Calculated properties

amorphous Ga-Zn-O with Ga:Zn = 1:2, O atom (bonded to 1 Ga and 3 Zn at 1.89 to 2.04 Å), quenched structure 6, no defects by HSE06 on r²SCAN geometries (remark: such values missed their lab check; a learned potential made the glass) -> C_Q (e²qQ/h) of ¹⁷O -2.93 MHz
O vacancy near the interface of amorphous SiO2 on rutile SnO2(101), 1.9 Å into the rutile SnO2 from interface 1, total charge +1, reaction: H in the O vacancy → the vacancy + H on a nearby anion by hybrid DFT (HSE06) (remark: one path at one site in one model; a route with other bond changes is lower; not checked against measurements) -> forward reaction barrier 2.07 eV, barrier height for the reverse reaction 2.35 eV
TiN (space group Fm3̄m, #225), Pᵢ diffusion, ground state P on a N site with the N atom pushed out, 1 bar P2, dilute limit, no compound formation by RPBE + harmonic transition-state theory on rescaled r²SCAN geometries and vibrations (remark: not checked against measurements; the small cell strains the interstitial, raising its energy; the small cell strains the saddle, raising its energy; a lower path may have been missed) -> log10 P (permeability in atoms/m/s, T = 100 °C) -101.1, log10 P (permeability in atoms/m/s, T = 400 °C) -48.0, log10 P (permeability in atoms/m/s, T = 800 °C) -23.4
the gas-phase dissociation ScCl2(NiPr2)⁻ → ScCl2 + NiPr2⁻ by ωB97M-V//ωB97X-D3(BJ) (remark: not checked against measurements) -> ΔE_diss(0 K) 4.22 eV
aqueous cleavage of the Si-O bond of Si(OSi(OH)3)F2-OSi(OH)3 (a cluster model of SiO2) by acid hydrolysis with H3O⁺, microsolvated by 3 extra waters, 1 mol/L etchant, associative route, not the most favorable path found by PBE0-D3(BJ)/SMD//B3LYP-D4 (remark: this method missed its lab check; probably too high, as the hydronium must stay beside the bond) -> Gibbs free energy of activation ΔG‡ at 25 °C for the greatest climb from the reactants or any previously reached minimum 74.0 kJ mol⁻¹
H adatom on Al-terminated RuAl(100) at an H precoverage of 13.6 nm⁻², slab area 1.61 × 10⁻¹⁴ cm² per cell by rev-vdW-DF2 (remark: this method missed its lab check on clean surfaces) -> formation energy with H₂(g) as the reference state -0.25 eV
gaseous Y(NMe2)3, name: tris(dimethylamido)yttrium by PBE0-D3(BJ)//ωB97X-D3(BJ) (remark: not checked against measurements) -> vertical ionisation energy (VIE) 6.82 eV, adiabatic IP 6.66 eV, EA (vertical) 0.23 eV, adiabatic electron affinity 0.52 eV, E(neutral) − E(anion) at the anion's equilibrium geometry 0.69 eV
B_Si + H near the SiO₂/Si(001) interface (model 2), in the silicon, 2.8 Å away from interface 1 by HISS (remark: one site in one model; shallow levels aren't counted) -> q(E_F = E_VBM), Si 0.00 e, most stable charge state for a Fermi level at the Si conduction-band edge -1 e
β-Si₃N₄, C_N-Mg_Si, charge 0, spin 1/2, on the N site with 3 Si at a mean 1.73 Å, about C1 symmetry, nucleus: Si with 3 N at 1.71 to 1.73 Å and 1 C at 1.91 Å, 1.91 Å from the atom with the most spin, the higher in isotropic coupling's size of 2 such by PBEsol on HSE06 geometries -> spin-up minus spin-down electron count in the atom's Voronoi cell 0.005 electrons
α-quartz SiO2(10-10) with 7.6 vicinal silanols per nm², ordered monolayer of the silanetriol C10H7F17O3Si (O-H* + R-Si(OH)3 → O-Si(OH)2R* + H2O, R = 1H,1H,2H,2H-perfluorodecyl), 2.55 molecules/nm², 2 per cell by r²SCAN+rVV10 on rev-vdW-DF2 geometries (remark: this kind of calculation missed its lab check; such changes were mostly too negative; the silanes aren't cross-linked) -> ΔWF upon coating (vacuum-level offset, band bending not included) 0.22 eV
SrO termination of the clean tetragonal SrTiO₃(001) surface, etch step PF3(g) → F (on 3 Sr and 1 Ti) + PF2 (on 1 O and 2 Sr), with the surface's Ti-O, Sr-O and Sr-O parted (PF3 breaking its P-F bond), periodic surface cell, 1.21 nm² in area by rev-vdW-DF2//r²SCAN+rVV10 (remark: not checked against measurements; the path starts from an adduct; the saddle covers only a later part of the step; the saddle may be that of another motion) -> reaction barrier with respect to the path's starting point 0.04 eV, saddle-point energy relative to the separated reactants -2.60 eV, overall energy barrier (largest energy rise from any state to any later state) 0.04 eV
interstitial C near the interface of SiO2 on the polar faces of 4H-SiC (model 3), 4.8 Å into the amorphous SiO2 from interface 1, the Si face, (0001), of 4H-SiC against SiO2, bonded to 1 O + 1 Si at charge +2, bonded to 1 O + 2 Si at charge -2 by hybrid DFT (HSE06) (remark: one site in one model; one charge is only metastable; a lower electronic state wasn't relaxed; includes a wider rearrangement of the stack; not converged with the cell's size; its depth differs with its charge; this method missed its lab check) -> defect level (-1/-2) above E_V of 4H-SiC 4.05 eV, thermodynamic charge-transition level ε(-1/-2) below the conduction-band minimum of 4H-SiC -0.91 eV, defect level (-1/-2) above E_V of a-SiO₂ 6.71 eV, E_c − E(-1/-2), amorphous SiO₂ 0.77 eV
GaN(101̄0) surface with one NH₂ bonded to each topmost Ga atom and one H to each topmost N atom, reaction N-H* + Ti(NMe2)4 → N-Ti(NMe2)3* + HNMe2 (first ligand exchange), simulation box cross-sectional area: 0.99 nm2 by r²SCAN+rVV10 -> highest occupied orbital energy E_HOMO of the reacted slab (vacuum level at zero, any gaseous product desorbed) -4.51 eV, post-reaction slab LUMO (vs. vacuum, any volatile product removed) -2.32 eV, outward dipole moment change Δμ per cell after the reaction step, relative to the surface before it, excluding any gas-phase product 0.11 e Å
aqueous cleavage of the Al-O bond of Al(OH)2(H2O)-OSi(OH)3 (a cluster model of a silicate of Al) by water (helped by NH3), with 3 extra water molecules treated explicitly, 1 mol L⁻¹ etchant, via hydrolysis by ωB97M-V/C-PCM//B3LYP-D4 (remark: this method missed its lab check; the change with temperature is unreliable; the metal has fewer neighbors than in many solids, so may react far more easily than its film; the metal may hold too few waters; ωB97M-V's barriers on metals are below measured ones; forms with a further bridge, which can be much lower, were left out) -> lg(k/s⁻¹) per bond from Eyring theory at 80 °C and c(etchant) = 1 mol/L 2.4
WZ Al₀.₆₇Sc₀.₃₃N(0001) between (0001)-oriented ruthenium plates with no voltage across them, film thickness 10 cation layers, ordered zigzag chains of the minor cation, hcp Ru constrained to the film's in-plane lattice, abrupt junctions, one domain by PBEsol on r²SCAN+rVV10 geometries (remark: the same calculation in r2SCAN+rVV10 missed its lab check; includes any change in the interface's bonding) -> Δφ_Bn on switching P from pointing toward the electrode to pointing away from it -0.32 eV
H-precovered Ir(211) (5.5 H per nm²) with adsorbed IrF₆, slab area 1.09 × 10⁻¹⁴ cm² per cell by RPBE//rev-vdW-DF2 (remark: the same calculation in rev-vdW-DF2 missed its lab check on clean surfaces) -> adsorption energy E_ads (negative = bound) -0.85 eV
amorphous InGaZnO_x (In/Ga/Zn molar ratio 3/1/1), O atom (bonded to 3 In and 1 Ga; 3.65 Å from the defect) at an O vacancy (charge 0; the missing O was bonded to 2 In and 2 Zn; nearest metals Zn at 1.5 Å, In at 1.9 Å, In at 2.3 Å, Zn at 2.3 Å and Zn at 3.5 Å) by DFT (r2SCAN) (remark: such values missed their lab check; a learned potential made the glass; it may ionize in a larger cell) -> C_Q (e²qQ/h) of ¹⁷O -3.77 MHz, quadrupolar asymmetry parameter η_Q 0.89
β-Ga2O3 (space group C2/m), P on O's site, on the O site with 3 Ga neighbours at a mean 1.87 Å, net spin 1 μB at charge +2 and 0 μB at charge +1, in a metastable form at charge +2 by HISS (remark: one charge is never the lowest (negative U); the host also self-traps holes; from an extrapolated curve; such barriers missed their lab check, and real ones can be far lower) -> classical hole capture barrier at charge +1 from the configuration coordinate diagram 0.05 eV
amorphous Ga-Zn-O with Ga:Zn = 2:1, Zn atom (bonded to 4 O; 3.87 Å from the defect) at interstitial H (charge +1; as a hydroxyl; nearest metals Ga at 2.4 Å, Zn at 2.5 Å, Ga at 2.5 Å, Ga at 2.6 Å and Zn at 3.3 Å) by DFT (r2SCAN) (remark: such values missed their lab check; a learned potential made the glass) -> ⁶⁷Zn C_Q 18.0 MHz, quadrupolar asymmetry parameter η_Q 0.38
bixbyite In2O3 (space group Ia-3), Zr on In's site next to interstitial F, charge +1, spin 1/2, on the In site with 6 O at a mean 2.19 Å, about C1 symmetry, nucleus: Zr with 6 O at 2.08 to 2.19 Å and 1 F at 2.09 Å, part of the defect, 2.14 Å from the atom with the most spin by PBEsol on HSE06 geometries (remark: a lower, rearranged state exists; the isotropic part is numerically unsure by about 3 MHz; the isotropic part lacks core polarization) -> ⁹¹Zr Fermi contact term A_iso 8.14 MHz
elementary step Hf(N(CH₃)₂)2(NH₃)* → Hf(N(CH₃)₂)2* + NH₃* on the Hf/N-terminated HfN(100) surface by optB88-vdW//rev-vdW-DF2 (remark: this method puts whole depositions too far uphill) -> reaction energy at infinite separation of the adsorbed species -0.05 eV
[La(C₂H₇O₇P₂)(H₂O)₇]2+ (solvent: water), capped square antiprismatic, singlet, ligand bound by 2 phosphoryl O, protonated at alcohol O and phosphoryl O ×3; ligand, in any protonation state: 1-hydroxyethane-1,1-diphosphonate by B3LYP-D4/C-PCM with 12 explicit outer waters -> mean lanthanum–phosphoryl oxygen bond length 2.610 Å, mean lanthanum–oxygen distance for inner-sphere water ligands 2.690 Å, total number of HBs donated to the outer solvating waters 12, number of H-bonds accepted from outer-shell waters 8
(111)-stacked superlattice of perovskite-structured BaTiO₃ and CaTiO₃, period of 1 + 1 cation planes, relaxed to zero stress by r²SCAN+rVV10 (remark: not checked against measurements) -> relative energy ΔE referenced to 0.5 perovskite BaTiO₃ and 0.5 perovskite CaTiO₃ 233.5 meV per formula unit
Ru (space group P6₃/mmc, #194), randomly distributed substitutional Hf on Ru sites, N_defects/N_sites = 3.1/100 by DFT-PBEsol -> minimum Hf–Hf nearest-neighbor distance 2.81 Å, d_min(Hf–Ru) 2.60 Å, minimum Ru–Ru nearest-neighbor distance 2.54 Å